## gaseous ZnMe(CF3)⁺, doublet, cation of: methyl(trifluoromethyl)zinc
ωB97X-D3(BJ) results
min. Zn-C distance (centre to ligand): 1.976 Å
maximum Zn–C distance (central atom to ligand): 2.291 Å
C–Zn–C interatomic angle: 179 °

## gaseous ZnMe(tBu), name: (tert-butyl)(methyl)zinc
ωB97X-D3(BJ) results
min. Zn-C distance (centre to ligand): 1.945 Å
maximum Zn–C distance (central atom to ligand): 1.971 Å
C–Zn–C interatomic angle: 180 °